First-principles data

formula  system  functional  remark  result
cleavage of AlF2I* into AlFI* + F* on a D0₂₃ ZrAl3(110) slab terminated by Al  -  RPBE//rev-vdW-DF2  -  Ea from the adsorbed reactant 0.45 eV; transition-state level on the energy profile, with the gas-phase reactant as zero -1.26 eV
the reaction Rh(acac)3* → Rh(CH3C(O)CHC(CH2)O)(acac)2* + H* on Rh(211) precovered with 5.6 NH per nm²  1.78 nm² cell, acac: acetylacetonate  rev-vdW-DF2  this method missed its lab check on clean surfaces' barriers  Ea from the adsorbed reactant 0.69 eV